Relaxed structures from a DFT study of an ordered monolayer of the amine C4H11N (R-NH2 → RNH2*, R = butyl) on bare Rh(111)

They can include metastable forms, forms that only their symmetry keeps from distorting, and reference structures, such as a clean host or a free molecule. Many lattices were held, and may come from another functional. Learned potentials proposed many of the starting structures, and made any amorphous part.

A slab (4 C, 11 H, 1 N and 12 Rh atoms), relaxed in rev-vdW-DF2 with the first 6 atoms held:
28
Lattice="0 4.6394 0 -4.0178 -2.3197 0 0 0 36" pbc="T T F"
Rh -1.339 -0.773 1
Rh -2.679 1.546 1
Rh 0 1.546 1
Rh -2.679 -1.547 3.187
Rh -1.339 0.773 3.187
Rh 0 3.093 3.187
Rh -4.016 -2.306 5.373
Rh -2.681 0.003 5.359
Rh -1.331 2.322 5.361
Rh -1.339 -0.772 7.514
Rh -2.67 1.544 7.513
Rh -4.015 -0.792 7.625
N -4.007 -0.495 9.767
H -0.816 2.436 9.847
H -3.17 0.098 9.867
H -0.874 0.088 10.511
H -3.127 2.45 10.617
C -0.019 0.743 10.763
C -0.122 1.271 12.193
H -1.029 1.901 12.272
H -3.283 -0.375 12.396
H -1.012 -0.506 13.041
H -3.274 1.884 13.201
C -0.173 0.18 13.261
C -0.324 0.744 14.673
H -1.254 1.331 14.767
H -3.501 -0.905 14.925
H -0.353 -0.054 15.431

A slab (4 C, 11 H, 1 N and 12 Rh atoms), relaxed in rev-vdW-DF2 with the first 6 atoms held:
28
Lattice="0 4.6394 0 -4.0178 -2.3197 0 0 0 36" pbc="T T F"
Rh -1.339 -0.773 1
Rh -2.679 1.546 1
Rh 0 1.546 1
Rh -2.679 -1.547 3.187
Rh -1.339 0.773 3.187
Rh 0 3.093 3.187
Rh -4.015 -2.31 5.372
Rh -2.683 -0.001 5.361
Rh -1.332 2.32 5.361
Rh -1.339 -0.773 7.514
Rh -2.673 1.544 7.515
Rh -4.017 -0.792 7.623
N -4.013 -0.511 9.766
H -3.18 0.091 9.858
H -0.824 2.413 9.867
H -3.13 2.401 10.535
H -0.88 0.094 10.564
C -4.006 -1.599 10.755
C -3.977 -1.079 12.191
H -3.088 -0.429 12.317
H -0.837 1.895 12.357
H -3.084 1.802 13.077
H -0.829 4.143 13.142
C -3.953 -2.176 13.254
C -3.893 -1.617 14.676
H -2.997 -0.988 14.816
H -0.756 1.33 14.894
H -3.859 2.219 15.428

A slab (4 C, 11 H, 1 N and 12 Rh atoms), relaxed in rev-vdW-DF2 with the first 6 atoms held:
28
Lattice="0 4.6394 0 -4.0178 -2.3197 0 0 0 36" pbc="T T F"
Rh -1.339 -0.773 1
Rh -2.679 1.546 1
Rh 0 1.546 1
Rh -2.679 -1.547 3.187
Rh -1.339 0.773 3.187
Rh 0 3.093 3.187
Rh -4.008 -2.314 5.362
Rh -2.673 -0.006 5.358
Rh -1.322 2.314 5.374
Rh -2.676 1.546 7.512
Rh -1.325 3.867 7.513
Rh -0.016 1.548 7.632
H -2.859 -0.116 9.745
N -3.648 -0.782 9.77
H -3.252 -1.727 9.883
H -1.106 2.786 10.559
H -1.325 1.052 10.89
C -0.576 1.862 10.85
C -3.891 -0.288 12.2
H -3.276 0.632 12.168
H -3.186 -1.129 12.337
H -1.569 2.877 13.237
C -0.815 2.088 13.402
H -1.372 1.136 13.468
H -3.605 1.013 14.71
C -0.097 2.355 14.726
H -3.352 -0.734 14.933
H -0.803 2.36 15.571

A slab (8 C, 22 H, 2 N and 28 Rh atoms), relaxed in rev-vdW-DF2 with the first 14 atoms held:
60
Lattice="-6.6964 -6.9591 0 4.0178 -2.3197 0 0 0 36" pbc="T T F"
Rh -2.678 -7.732 1
Rh -4.018 -5.413 1
Rh -1.339 -5.413 1
Rh -2.679 -3.093 1
Rh 0 -3.093 1
Rh 2.679 -3.093 1
Rh 1.339 -0.773 1
Rh -5.357 -6.186 3.187
Rh -2.678 -6.186 3.187
Rh 0 -6.186 3.187
Rh -1.339 -3.866 3.187
Rh 1.339 -3.866 3.187
Rh 0 -1.546 3.187
Rh 2.679 -1.546 3.187
Rh -4.018 -6.963 5.338
Rh -1.337 -6.956 5.36
Rh -2.673 -4.643 5.37
Rh -0.007 -4.647 5.372
Rh -1.339 -2.317 5.364
Rh 1.343 -2.327 5.372
Rh -0.006 -0.01 5.365
Rh -5.345 -7.718 7.521
Rh -2.685 -7.728 7.506
Rh -4.023 -5.429 7.517
Rh -2.679 -3.093 7.518
Rh -0.001 -3.091 7.517
Rh -1.338 -5.407 7.634
Rh 2.685 -3.08 7.634
H -1.428 -6.703 9.81
N -1.453 -5.671 9.779
N 2.64 -3.187 9.793
H -1.354 -1.89 9.917
H -2.411 -5.377 10.015
H 1.693 -2.863 10.031
H 0.633 -0.416 10.146
H 0.542 -5.323 10.241
H -3.182 -8.391 10.515
H -0.552 -3.992 10.644
C 3.67 -2.522 10.617
C -0.446 -5.092 10.685
H -0.441 -6.723 12.092
C -0.536 -5.619 12.115
H -0.237 -1.746 12.125
C -0.358 -0.644 12.079
H -4.973 -7.11 12.397
H -1.538 -5.403 12.539
H 2.676 -2.742 12.538
H -2.479 -2.918 12.575
H -2.087 -8.165 12.897
C -5.946 -6.939 12.899
C 0.547 -5.039 13.026
H 0.446 -3.937 13.058
C 0.814 -0.487 14.339
C 0.503 -5.604 14.445
H -3.387 -4.38 14.438
H 1.01 -1.572 14.371
H -5.084 -6.947 14.911
H -0.463 -5.386 14.929
H -0.138 -0.306 14.865
H -2.72 -2.858 15.077

A slab (8 C, 22 H, 2 N and 28 Rh atoms), relaxed in rev-vdW-DF2 with the first 14 atoms held:
60
Lattice="-1.3393 6.9591 0 -5.3571 -4.6394 0 0 0 36" pbc="T T F"
Rh -5.357 -3.093 1
Rh -4.018 -0.773 1
Rh -1.339 -0.773 1
Rh -5.357 1.546 1
Rh -2.679 1.546 1
Rh -4.018 3.866 1
Rh -1.339 3.866 1
Rh -5.357 -1.546 3.187
Rh -2.679 -1.546 3.187
Rh -4.018 0.773 3.187
Rh -1.339 0.773 3.187
Rh -5.357 3.093 3.187
Rh -2.679 3.093 3.187
Rh -1.339 5.413 3.187
Rh -4.019 -2.318 5.34
Rh -2.68 -0.007 5.337
Rh -5.367 0 5.407
Rh -6.689 2.308 5.37
Rh -4.022 2.316 5.363
Rh -1.342 2.319 5.351
Rh -2.668 4.631 5.369
Rh -5.355 -3.086 7.495
Rh -4 -0.779 7.534
Rh -1.357 -0.764 7.526
Rh -2.677 1.524 7.509
Rh -4.028 3.883 7.506
Rh -5.362 1.571 7.635
Rh -1.354 3.857 7.635
H -1.726 2.484 9.742
N -5.123 1.688 9.792
H -4.102 1.824 9.837
N -1.435 3.477 9.78
H -5.814 -1.166 10.104
H -4.168 -3.264 10.199
H -5.305 0.748 10.156
H -0.221 0.327 10.288
H -3.358 4.074 10.307
H -2.168 5.337 10.433
C -5.85 2.711 10.571
C -2.327 4.269 10.653
C -5.679 2.588 12.084
C -2.153 3.975 12.14
H -2.408 2.917 12.345
H -5.962 1.572 12.413
H -4.617 2.712 12.36
H -1.084 4.08 12.412
H -4.905 -2.327 12.48
H -0.893 1.176 12.483
C -5.201 -3.34 12.813
H -2.715 -2.186 12.799
H -1.404 -1.019 12.821
C -2.984 4.886 13.043
C -5.127 -3.426 14.335
C -2.746 4.594 14.524
H -4.098 -3.275 14.695
H -0.106 0.228 14.695
H -0.405 1.976 14.812
H -3.007 3.551 14.769
H -1.683 4.733 14.785
H -2.002 -1.707 15.175

A slab (8 C, 22 H, 2 N and 28 Rh atoms), relaxed in rev-vdW-DF2 with the first 14 atoms held:
60
Lattice="-6.6964 -6.9591 0 4.0178 -2.3197 0 0 0 36" pbc="T T F"
Rh -2.678 -7.732 1
Rh -4.018 -5.413 1
Rh -1.339 -5.413 1
Rh -2.679 -3.093 1
Rh 0 -3.093 1
Rh 2.679 -3.093 1
Rh 1.339 -0.773 1
Rh -5.357 -6.186 3.187
Rh -2.678 -6.186 3.187
Rh 0 -6.186 3.187
Rh -1.339 -3.866 3.187
Rh 1.339 -3.866 3.187
Rh 0 -1.546 3.187
Rh 2.679 -1.546 3.187
Rh -2.679 -4.643 5.345
Rh 1.341 -2.318 5.348
Rh -2.675 -9.268 5.375
Rh -4.009 -6.967 5.375
Rh -1.345 -6.969 5.368
Rh 0.002 -4.643 5.35
Rh -1.335 -2.319 5.353
Rh -4.016 -5.402 7.507
Rh -1.329 -5.4 7.513
Rh -2.678 -3.086 7.53
Rh -0.005 -3.095 7.536
Rh 2.667 -3.104 7.524
Rh 1.331 -0.784 7.518
Rh -2.686 -7.727 7.681
N -2.603 -7.707 9.817
H -1.657 -8.058 10.018
H -3.401 -4.454 9.963
H -2.631 -6.715 10.143
H -1.8 -4.519 10.106
H 3.132 -2.584 10.197
H -4.6 -8.116 10.316
C -3.596 -8.504 10.576
N -2.662 -4.726 10.635
H 1.267 -5.106 11.558
C -2.737 -3.864 11.828
C -3.364 -8.454 12.084
H -0.862 -6.311 12.074
H -2.343 -8.821 12.315
H -3.396 -7.402 12.423
H -1.824 -4.03 12.428
H 1.285 -2.022 12.544
H 2.407 -3.386 12.567
C -3.966 -4.187 12.669
H -3.969 -5.271 12.895
C 2.304 -2.324 12.856
H -0.045 -4.632 13.748
C -0.008 -5.714 13.976
H -2.152 -5.952 14.304
C 2.446 -2.181 14.371
H -3.089 -3.552 14.542
H -4.404 -8.095 14.686
H 3.452 -2.483 14.706
C -1.204 -6.104 14.844
H 1.714 -2.806 14.906
H -1.154 -7.169 15.127
H -1.246 -5.513 15.772

A slab (4 C, 11 H, 1 N and 16 Rh atoms), relaxed in rev-vdW-DF2 with the first 8 atoms held:
32
Lattice="2.6785 4.6394 0 -5.3571 0 0 0 0 36" pbc="T T F"
Rh -2.679 1.546 1
Rh 0 1.546 1
Rh -1.339 3.866 1
Rh 1.339 3.866 1
Rh -4.018 0.773 3.187
Rh -1.339 0.773 3.187
Rh -2.679 3.093 3.187
Rh 0 3.093 3.187
Rh -0.004 0.001 5.374
Rh -1.343 2.323 5.374
Rh 1.337 2.32 5.351
Rh -0.011 4.636 5.375
Rh -2.681 1.548 7.52
Rh 0.001 1.554 7.522
Rh 1.333 3.861 7.517
Rh -1.329 3.867 7.646
N -1.634 3.908 9.778
H -2.496 4.474 9.772
H -1.904 2.942 10.004
H -2.821 0.647 10.279
H 0.925 3.043 10.359
C -0.666 4.44 10.763
C 0.332 3.392 11.229
H -3.897 0.192 11.639
H -0.215 2.504 11.608
H -0.872 0.161 11.952
H -2.527 2.463 12.163
C 1.228 3.94 12.342
C -3.183 2.898 12.934
H 0.59 4.351 13.147
H -3.751 2.066 13.385
H -2.54 3.329 13.718

A slab (4 C, 11 H, 1 N and 16 Rh atoms), relaxed in rev-vdW-DF2 with the first 8 atoms held:
32
Lattice="-2.6785 -4.6394 0 4.0178 -2.3197 0 0 0 36" pbc="T T F"
Rh 1.339 -5.413 1
Rh 0 -3.093 1
Rh 2.679 -3.093 1
Rh 1.339 -0.773 1
Rh -1.339 -3.866 3.187
Rh 1.339 -3.866 3.187
Rh 0 -1.547 3.187
Rh 2.679 -1.547 3.187
Rh 0.005 -4.637 5.341
Rh -2.675 -4.64 5.366
Rh -1.332 -2.31 5.37
Rh 1.35 -2.321 5.373
Rh -1.321 -5.407 7.514
Rh 1.339 -5.411 7.514
Rh 0.002 -3.108 7.518
Rh 2.68 -3.107 7.621
N 2.85 -2.909 9.768
H 3.699 -2.326 9.774
H 2.063 -2.304 10.035
H -0.592 -2.581 10.099
H 0.963 -4.756 10.449
C 2.986 -4.067 10.681
C 1.652 -4.488 11.276
H -0.331 -1.492 11.501
H -1.798 -4.207 11.709
H 1.192 -3.63 11.805
C 1.821 -5.65 12.255
H 2.398 -1.605 12.275
C 0.531 -6.017 12.986
H -1.421 -3.068 12.999
H 0.186 -5.183 13.619
H 3.345 -2.257 13.635

A slab (4 C, 11 H, 1 N and 16 Rh atoms), relaxed in rev-vdW-DF2 with the first 8 atoms held:
32
Lattice="2.6785 4.6394 0 -5.3571 0 0 0 0 36" pbc="T T F"
Rh -2.679 1.546 1
Rh 0 1.546 1
Rh -1.339 3.866 1
Rh 1.339 3.866 1
Rh -4.018 0.773 3.187
Rh -1.339 0.773 3.187
Rh -2.679 3.093 3.187
Rh 0 3.093 3.187
Rh 0 0 5.352
Rh -4.012 2.315 5.372
Rh -1.343 2.315 5.375
Rh -0.002 4.638 5.373
Rh -0.002 1.543 7.521
Rh -1.347 3.864 7.525
Rh 1.344 3.867 7.514
Rh -2.681 1.551 7.642
H -3.052 0.378 9.835
N -2.675 1.334 9.782
H -1.674 1.281 10.012
H 1.169 2.761 10.065
H -1.902 3.773 10.453
C -3.407 2.271 10.676
C -2.467 3.302 11.284
H -3.906 1.697 11.48
H 2.283 4.106 11.741
H -0.902 1.922 11.89
H 0.025 4.254 12.173
C -1.518 2.724 12.338
C -0.594 3.775 12.949
H -2.116 2.241 13.134
H -1.173 4.568 13.452
H 0.088 3.335 13.695
